Calculated properties

Ga7P2Bi4Sb (space group R3m) by MACE-MPA-0 (machine-learned potential) -> volume per atom 28.8 Å3/atom
Be3ZnS3Se (space group P3m1) by r²SCAN+SOC -> formation energy -1.06 eV/atom